Calculated properties

* Co1 Ge2 Si2 W1 (P4/mmm): DFT (LDA) density of states N(E) averaged over approximately EF ± 0.2 eV 0.336 states/eV per atom
* LuBiAl2O6 (P4/mmm): MACE-MPA-0 (machine-learned potential) polycrystalline shear modulus in the Voigt-Reuss-Hill approximation 116.0 GPa, Young's modulus E in the Hill approximation 289.0 GPa, single-crystal elastic constant C11 312.3 GPa, single-crystal elastic constant C12 127.7 GPa, single-crystal elastic constant C13 123.8 GPa, single-crystal elastic constant C33 330.8 GPa
* GeS, sheet: HSE06@PBE calculated bandgap 1.90 eV
* Y6InGaN8 (C2/m), -1.6% uniaxial strain along [010]: DFT (LDA) directional harmonic mean hole mass ⟨1/mh*⟩⁻¹ 0.454 m_e, strain-induced change in total energy 2.763 meV per atom, uniaxial normal stress (compression negative) -4.197 GPa